| Formula | Symmetry | Case | Method | Remark | Result |
|---|---|---|---|---|---|
| reaction Ni(acac)2* → Ni(CH3C(O)CHC(CH2)O)(acac)* + H* on Ni/Si-terminated NiSi(111) precovered with 2.6 H per nm² | - | 1.54 nm² cell, acac: acetylacetonate | harmonic transition-state theory on r²SCAN+rVV10//rev-vdW-DF2 | the same calculation in rev-vdW-DF2 missed its lab check on clean surfaces' barriers; may be too fast, as any rise to the separated fragments isn't counted | log10 of the forward rate constant in s⁻¹ at 200 °C -0.1; log10 of the forward rate constant in s⁻¹ at 300 °C 2.0; log10 of the forward rate constant in s⁻¹ at 400 °C 3.4; log10(sr) at 300 °C, with sr the reactive sticking coefficient without blocking by the layer 0.0 |
| AsGa | - | W_Ga, charge 0, spin 1/2, about D2d symmetry, nucleus: Ga with 4 As at 2.45 to 2.46 Å, 8.02 Å from the atom with the most spin, mean of 4 alike | r²SCAN on HSE06 geometries | the ground state is unsure; the isotropic part lacks core polarization; in a test radical the isotropic part was over 25% off the all-electron value | ⁶⁹Ga isotropic hyperfine coupling 7.71 MHz; ⁶⁹Ga anisotropic hyperfine parameter b (A∥ = a + 2b) 0.53 MHz |
| gas-phase ligand exchange Ni(CH2CHCH2)Cp + SiF4 → NiCpF + SiF3CH2CHCH2 | - | - | ωB97M-V//ωB97X-D3(BJ) | - | Eckart tunnelling correction κ (triplet path, highest transition state, 100 °C) 1; Eckart tunnelling correction κ (triplet path, highest transition state, 200 °C) 1; Eckart tunnelling correction κ (triplet path, highest transition state, 300 °C) 1; Eckart tunnelling correction κ (triplet path, highest transition state, 400 °C) 1 |
| the gas-phase dissociation Ir(iPr-amd)(C2H4)⁻ → Ir(C2H4) + iPr-amd⁻ | - | iPr-amd: N,N'-diisopropylacetamidinato | ωB97M-V//ωB97X-D3(BJ) | not checked against measurements | D(0 K) 2.94 eV |
| 3C-SiC | F-43m | B on C's site next to B on C's site, 3C polytype, charge -1, spin 1/2, about C2v symmetry, nucleus: Si with 2 C at 1.88 Å and 2 B at 1.96 to 1.97 Å, 1.96 Å from the atom with the most spin | PBEsol on HSE06 geometries | - | spin-up minus spin-down electron count in the atom's Voronoi cell 0.097 electrons |
| Al3Sc | Pm-3m | free-standing (111) nanofilm (thickness 0.71 nm), 3-atomic-layer slab, ordered O adsorption on the top side at a coverage of 3.5 × 10¹⁴ atoms/cm², conduction along [10-1] at 300 K | PBEsol on rescaled r²SCAN geometries | not checked against measurements; for the clean film: very sensitive to the Fermi level | ballistic conductance normalized to the clean-film value in the same crystallographic direction 1.34 |
| H_i in the interfacial region of Si2N2O on Si(001) | - | bonded to 1 Si (charge +1) or 1 Si (charge -1), 1.0 Å into Si from interface 1 | HSE06 hybrid DFT | one site in one model; a metastable level; its depth differs with its charge; this method missed its lab check; includes rebonding | charge transition level above the Si VBM for -1 → 0, at the fixed geometry of the initial charge state 0.30 eV; lattice relaxation energy following the vertical -1 → 0 transition 0.55 eV; configuration coordinate displacement ΔQ for the 0/-1 transition 6.2 amu^½ Å |
| HfO2 | Pca21 | nearest-neighbor F_O–H_i pair, charge -1, spin 1/2, on the O site with 3 Hf at a mean 2.10 Å, about C1 symmetry, nucleus: H with 3 Hf at 1.98 to 2.19 Å, 1 F at 2.09 Å and 1 O at 2.22 Å, part of the defect, 1.98 Å from the atom with the most spin | HSE06 hybrid DFT | this charge is never the stable one; the electron may be partly the host's own | ¹H Fermi contact coupling -20.8 MHz; electron–nuclear dipolar coupling A_dip of ¹H (A∥ = A_iso + 2A_dip) 5.88 MHz; spin-up minus spin-down electron count in the atom's Voronoi cell 0.087 electrons; Ns↑ − Ns↓ in the atom's PAW sphere -0.005 electrons; site-projected net spin of p character (PAW sphere) 0.002 electrons |